Computed values

We ran a mean-field microkinetic model on RPBE//rev-vdW-DF2 (worse than guessing on published processes) on thermal ALD of PtSi on Si-terminated PtSi(011) (b < a < c setting) using Pt(CH3)2(CO)2 followed by SiH3CH3 (doses: 10 Pa for 2 s then 100 Pa for 10 s, with 5 s purges) (remark: this model missed its lab check; growth from the precursor alone may be false; the model has no sink for the precursor's carbon, so any that stays limits growth; saturation is unsure, as dense layers rebuild the surface; unlimited, CVD-like growth from an endless supply of gas, with solid C favoured) and found that its net Pt loading per cycle at T = 400 °C is 0.72 atoms/nm² and its net Si loading per cycle at T = 400 °C is 0.72 atoms/nm².